r²SCAN+rVV10 gives Ag$_{2}$GeSSe$_{2}$ [Cmc2$_{1}$] an incompressibility of 52 GPa.
r²SCAN gives a (0001)-oriented surface of Al$_{3}$BC [P6$_{3}$cm] (remark: may be polar) a γ$_{surf}$ of 1.84 J m⁻².
r²SCAN gives ordered Zr$_{1.5}$Ti$_{3.5}$Si$_{3}$ [P-62m] a volume of 16.5 Å³/atom.
r²SCAN predicts that Th2Ir2Pt4Ga [R-3m] has a volume of 18.6 Å³/atom.
the study of a defect (r²SCAN, against HSE06's band edges) predicts that interstitial Cu in HfGeO4 [I41/a] has a defect formation energy at mid-gap under the most favorable growth conditions of 4.04 eV and a formation energy of the interstitial with the Fermi level at midgap, referenced to the pure element of 4.04 eV.
r²SCAN+D4 gives F$_{31}$Ge$_{16}$P [P1] a formation energy from the elements of -2.07 eV/atom.
r²SCAN gives the (010) surface of Ti3IrO [Cmcm] a work function of 3.59 eV.
r²SCAN+rVV10 predicts that Cs2Sr3Ti4O11(OH)2 [Fmm2] has a calculated density of 4.95 g/cc and a crystal binding energy relative to isolated atoms of 5.80 eV/atom.